1. Ge4SeTe3 in Cm, under +5.4% shear between [010] and [001]: DFT-r2SCAN energy relative to the unstrained cell 11.27 meV/atom, shear stress 2.463 GPa
2. GaAl3P3As in R3m: DFT (LDA) elastic constant C13 43.34 GPa, elastic constant C33 168.8 GPa, elastic constant C44 43.33 GPa, Poisson's ratio (Hill average) 0.259, Vickers hardness (empirical estimate) 7.385 GPa, longitudinal speed of sound in a polycrystal 6.828 km/s